Simulation summary

Within DFT-r2SCAN, Ni₈Zn₈CSb₈ [No. 44] (spin polarisation off) is found to have a ρ_calc of 7.82 g/cm^3, a cohesive energy of 3.17 eV per atom and a DOS at EF of 0.289 per eV per atom.

Ti₄InN₂ [No. 63] was studied in DFT-r2SCAN, where its ρ_calc equals 5.99 g/cm^3, its energy relative to competing phases equals 120 meV atom⁻¹, its cohesive energy equals 5.58 eV per atom and its DOS at EF equals 0.46 per eV per atom.